Calculated properties

Within HSE06, MgAl2S4 (P-42m) (remark: without LO-TO splitting) is found to have a highest zone-center phonon frequency of 495 cm⁻¹.